Computed values

r²SCAN gives Cs2CuF4 (space group #139) a nearest neighbours (Cu–F) of 1.87 Å and a nearest neighbours (Cs–F) of 3.08 Å.

r²SCAN predicts that Ca2FeGe3Ir4 (space group #115) has a nearest neighbours (Ir–Ge) of 2.45 Å, a nearest neighbours (Fe–Ir) of 2.47 Å and a nearest neighbours (Ca–Ge) of 3.18 Å.

r²SCAN+rVV10 gives ordered Y3SiTe0.5Se1.5 (space group #12) a nearest neighbours (Y–Si) of 2.80 Å, a nearest neighbours (Y–Se) of 2.84 Å and a nearest neighbours (Y–Te) of 3.03 Å.

r²SCAN predicts that Ag2La3Mg5 (space group #127) has a nearest neighbours (Mg–Ag) of 2.86 Å, a nearest neighbours (La–Ag) of 3.17 Å and a nearest neighbours (La–Mg) of 3.39 Å.

r²SCAN+U gives LiCoAlF6 (space group P42nm) a nearest neighbours (Al–F) of 1.81 Å, a nearest neighbours (Li–F) of 2.00 Å and a nearest neighbours (Co–F) of 2.02 Å.

r²SCAN predicts that Pd9Au2Sn (space group P4/mmm) has a nearest neighbours (Pd–Pd) of 2.78 Å, a nearest neighbours (Pd–Sn) of 2.78 Å and a nearest neighbours (Pd–Au) of 2.79 Å.

r²SCAN gives B2Mo2Rh (space group #71) a nearest neighbours (B–B) of 1.79 Å, a nearest neighbours (Rh–B) of 2.18 Å and a nearest neighbours (Mo–B) of 2.32 Å.

r²SCAN+U predicts that FeMnO4Si (space group #62) has a nearest neighbours (Si–O) of 1.62 Å, a nearest neighbours (Fe–O) of 2.08 Å and a nearest neighbours (Mn–O) of 2.16 Å.

r²SCAN predicts that AuMg2Rh (space group #225) has a nearest neighbours (Mg–Au) of 2.74 Å and a nearest neighbours (Mg–Rh) of 2.74 Å.

r²SCAN+rVV10 predicts that HfP4Sr4 (space group #218) has a nearest neighbours (Hf–P) of 2.47 Å and a nearest neighbours (Sr–P) of 3.05 Å.

r²SCAN gives In3NiSc4 (space group #123) a nearest neighbours (Sc–Ni) of 2.73 Å and a nearest neighbours (Sc–In) of 3.12 Å.

r²SCAN gives BCIrTh (space group #129) a nearest neighbours (B–C) of 1.59 Å, a nearest neighbours (Ir–B) of 2.23 Å and a nearest neighbours (Th–C) of 2.48 Å.

r²SCAN gives Ca2Ge4Pt3Ti (space group #115) a nearest neighbours (Pt–Ge) of 2.51 Å, a nearest neighbours (Ti–Ge) of 2.59 Å and a nearest neighbours (Ca–Ge) of 3.18 Å.

r²SCAN+rVV10 predicts that BaBiPd2Sb (space group #11) has a nearest neighbours (Pd–Sb) of 2.67 Å, a nearest neighbours (Pd–Bi) of 2.82 Å and a nearest neighbours (Ba–Pd) of 3.39 Å.

r²SCAN predicts that K2SrP2O7 (space group P21/c) has a nearest neighbours (P–O) of 1.52 Å, a nearest neighbours (Sr–O) of 2.46 Å and a nearest neighbours (K–O) of 2.73 Å.

r²SCAN+rVV10 gives C14H12Cl3N5Os (space group #15) a nearest neighbours (N–H) of 1.02 Å, a nearest neighbours (C–H) of 1.08 Å, a nearest neighbours (C–N) of 1.33 Å, a nearest neighbours (C–C) of 1.38 Å, a nearest neighbours (Os–N) of 1.63 Å and a nearest neighbours (H–Cl) of 2.31 Å.

r²SCAN predicts that InNb3S6 (space group #193) has a nearest neighbours (Nb–S) of 2.49 Å and a nearest neighbours (In–S) of 2.68 Å.

r²SCAN+U predicts that AsCrO4 (space group #109) has a nearest neighbours (As–O) of 1.77 Å and a nearest neighbours (Cr–O) of 1.93 Å.

r²SCAN+rVV10 gives Se6SnY3 (space group #36) a nearest neighbours (Sn–Se) of 2.65 Å and a nearest neighbours (Y–Se) of 2.83 Å.

r²SCAN predicts that AgS2ScSeSn (space group #63) has a nearest neighbours (Ag–S) of 2.44 Å, a nearest neighbours (Sc–S) of 2.60 Å, a nearest neighbours (Sc–Se) of 2.67 Å and a nearest neighbours (Sn–Se) of 2.72 Å.

r²SCAN+rVV10 predicts that I5PtRb2 (space group #65) has a nearest neighbours (Pt–I) of 2.67 Å and a nearest neighbours (Rb–I) of 3.78 Å.

r²SCAN predicts that RhCuZn2 (space group Fm-3m) has a nearest neighbours (Cu–Zn) of 2.56 Å and a nearest neighbours (Rh–Zn) of 2.56 Å.

r²SCAN predicts that B4MgTi (space group #191) has a nearest neighbours (B–B) of 1.75 Å, a nearest neighbours (Ti–B) of 2.37 Å and a nearest neighbours (Mg–B) of 2.52 Å.

r²SCAN+rVV10 gives Ba2LaNaS4 (space group #10) a nearest neighbours (La–S) of 2.89 Å, a nearest neighbours (Na–S) of 2.97 Å and a nearest neighbours (Ba–S) of 3.11 Å.